Simulation summary

| crystal | system | method | quadrupole coupling eQVzz/h of ²⁷Al [MHz] | net spin on the atom (in its Voronoi cell) [electrons] |
|---|---|---|---|---|
| AlN | Ge_Al–Zr_Al complex, charge -1, spin 1/2, about Cs symmetry, nucleus: Al with 4 N at 1.88 to 1.90 Å, 5.3 Å from the atom with the most spin, mean of 2 alike | r2SCAN on HSE06 geometries | 1.56 | 0.003 |